Ni at the Σ9 (221)[1-10] symmetric tilt grain boundary in fcc Rh (substituting for Rh, 2.31 solute atoms per nm²) was studied in DFT-LDA (remark: the functionals differ on the solute's moment), where its magnetic moment at the Ni solute site equals 0.00 μ_B.